First-principles data

* cubic Y2O3 (Ia-3), Ca on Y's site next to Si on Y's site, charge -1, spin 1/2, on the Y site with 6 O at a mean 2.28 Å and the Y site with 6 O at a mean 2.28 Å, about C1 symmetry, nucleus: Si with 4 O at 1.66 to 1.70 Å, part of the defect, 3.75 Å from the atom with the most spin: HSE06 (remark: this charge is never the stable one; the isotropic part lacks core polarization) ²⁹Si A-tensor principal component of least magnitude -19.3 MHz, middle principal silicon-29 HFC value by magnitude -19.5 MHz, ²⁹Si HF tensor principal value Aii (largest in magnitude) -21.5 MHz
* zircon-type ZrSiO₄, P_Si-V_O, charge 0, spin 1/2, about Cs symmetry, nucleus: Si with 4 O at 1.63 Å, 3.62 Å from the atom with the most spin: HSE06 (remark: the isotropic part lacks core polarization) ²⁹Si A-tensor principal component of least magnitude -28.0 MHz, middle principal silicon-29 HFC value by magnitude -28.1 MHz, ²⁹Si HF tensor principal value Aii (largest in magnitude) -30.6 MHz
* alpha-quartz SiO2 (P3221), B on Si's site next to S on O's site, charge +2, spin 1/2, about C1 symmetry, nucleus: Si with 3 O at 1.58 to 1.60 Å and 1 S at 2.36 Å, 2.36 Å from the atom with the most spin: HSE06 (remark: the isotropic part lacks core polarization) ²⁹Si A-tensor principal component of least magnitude 18.5 MHz, middle principal silicon-29 HFC value by magnitude 19.1 MHz, ²⁹Si HF tensor principal value Aii (largest in magnitude) 21.1 MHz
* 4H-SiC, vanadium on the Si site complexed with a C vacancy, 4H polytype, charge 0, spin 1/2, on the hexagonal site of C and the hexagonal site of Si, about Cs symmetry, nucleus: Si with 3 C at 1.86 to 1.90 Å, 2.79 Å from the atom with the most spin, mean of 2 alike: HSE06 (remark: the isotropic part lacks core polarization) ²⁹Si A-tensor principal component of least magnitude 30.5 MHz, middle principal silicon-29 HFC value by magnitude 34.1 MHz, ²⁹Si HF tensor principal value Aii (largest in magnitude) 37.3 MHz
* diamond cubic Si (Fd3̄m, No. 227), Au at a substitutional site complexed with a vanadium interstitial defect, charge 0, spin 1, about C3v symmetry, nucleus: Si with 4 Si at 2.32 to 2.42 Å and 1 V at 2.51 Å, 2.51 Å from the atom with the most spin, mean of 3 alike: HSE06 (remark: the isotropic part lacks core polarization) ²⁹Si A-tensor principal component of least magnitude 29.6 MHz, middle principal silicon-29 HFC value by magnitude 30.5 MHz, ²⁹Si HF tensor principal value Aii (largest in magnitude) 36.5 MHz
* hafnon (HfSiO₄), F_O-P_Si, charge +1, spin 1/2, about Cs symmetry, nucleus: Si with 4 O at 1.62 to 1.65 Å, 2.71 Å from the atom with the most spin: HSE06 (remark: this charge is never the stable one; the isotropic part lacks core polarization) ²⁹Si A-tensor principal component of least magnitude 14.9 MHz, middle principal silicon-29 HFC value by magnitude 17.9 MHz, ²⁹Si HF tensor principal value Aii (largest in magnitude) 18.1 MHz
* zinc-blende Si₀.₅Ge₀.₅, Cr_Si, an ordered alloy, charge 0, spin 1, about Td symmetry, nucleus: Si with 4 Ge at 2.40 Å, 5.53 Å from the atom with the most spin, mean of 6 alike: HSE06 (remark: may be spin-contaminated; the isotropic part lacks core polarization) ²⁹Si A-tensor principal component of least magnitude -0.05 MHz, middle principal silicon-29 HFC value by magnitude -0.12 MHz, ²⁹Si HF tensor principal value Aii (largest in magnitude) -0.54 MHz
* beta-Si₃N₄, Hf_Si-Mg_Si, charge -1, spin 1/2, about Cs symmetry, nucleus: Si with 4 N at 1.73 to 1.75 Å, 3.23 Å from the atom with the most spin, mean of 2 alike: HSE06 (remark: the isotropic part lacks core polarization) ²⁹Si A-tensor principal component of least magnitude 1.98 MHz, middle principal silicon-29 HFC value by magnitude 3.53 MHz, ²⁹Si HF tensor principal value Aii (largest in magnitude) 3.66 MHz